formula & space group & system & functional & result \\
\hline
ordered Mg₀.₈Cd₀.₂Te & P3m1 & Cu dopant on a Cd site & the study of a defect (r²SCAN+rVV10, against HSE06's band edges, with one trapped carrier's self-interaction removed) & defect formation energy (DFE) with EF at the center of the band gap, under defect-favoring growth conditions 0.27 eV \\
LaAgOS & P4/nmm & Ag vacancy & the study of a defect (r²SCAN, against HSE06's band edges) & defect formation energy (DFE) with EF at the center of the band gap, under defect-favoring growth conditions -0.68 eV \\
wurtzite indium antimonide & - & P interstitial & the study of a defect (r²SCAN+rVV10, against HSE06's band edges) & defect formation energy (DFE) with EF at the center of the band gap, under defect-favoring growth conditions 2.35 eV; ΔEf of the interstitial (EF at mid-gap, μ of the pure element) 2.03 eV \\
zinc metasilicate (ZnSiO₃) & Ibam & Li interstitial & the study of a defect (r²SCAN, against HSE06's band edges, with one trapped carrier's self-interaction removed) & defect formation energy (DFE) with EF at the center of the band gap, under defect-favoring growth conditions 0.15 eV; ΔEf of the interstitial (EF at mid-gap, μ of the pure element) -1.90 eV \\
Ta₄CaO₁₁ & P6₃22 & N dopant on an O site & the study of a defect (r²SCAN, against HSE06's band edges) & defect formation energy (DFE) with EF at the center of the band gap, under defect-favoring growth conditions 1.88 eV \\
CdAg₂GeTe₃Se & Cm & Cu interstitial & the study of a defect (r²SCAN+rVV10, against HSE06's band edges) & defect formation energy (DFE) with EF at the center of the band gap, under defect-favoring growth conditions 0.90 eV; ΔEf of the interstitial (EF at mid-gap, μ of the pure element) 0.63 eV \\
Ta₂Ba₂O₇ & Cmcm & Rb dopant on a Ba site & the study of a defect (r²SCAN, against HSE06's band edges) & defect formation energy (DFE) with EF at the center of the band gap, under defect-favoring growth conditions 0.86 eV \\
Be2Ge2As3P & C2 & Ga on As's site & the study of a defect (r²SCAN, against HSE06's band edges) & defect formation energy (DFE) with EF at the center of the band gap, under defect-favoring growth conditions 1.91 eV; mid-gap defect formation energy minimised over sites and allowed chemical potentials 1.91 eV \\
La3ScO6 & R-3 & interstitial Cd & the study of a defect (r²SCAN, against HSE06's band edges) & defect formation energy (DFE) with EF at the center of the band gap, under defect-favoring growth conditions 2.40 eV; ΔEf of the interstitial (EF at mid-gap, μ of the pure element) 2.40 eV \\
IrSc₃O₆ & R-3 & Sc-on-Ir antisite & the study of a defect (r²SCAN, against HSE06's band edges, with one trapped carrier's self-interaction removed) & defect formation energy (DFE) with EF at the center of the band gap, under defect-favoring growth conditions -0.79 eV; mid-gap defect formation energy minimised over sites and allowed chemical potentials -0.79 eV \\
polar orthorhombic zirconia & - & Ag dopant on a Zr site & the study of a defect (r²SCAN, against HSE06's band edges) & defect formation energy (DFE) with EF at the center of the band gap, under defect-favoring growth conditions 1.73 eV \\
ordered Cd₀.₈₇₅Zn₀.₁₂₅Te & F-43m & Li interstitial & the study of a defect (r²SCAN+rVV10, against HSE06's band edges) & defect formation energy (DFE) with EF at the center of the band gap, under defect-favoring growth conditions 0.10 eV; ΔEf of the interstitial (EF at mid-gap, μ of the pure element) -1.15 eV \\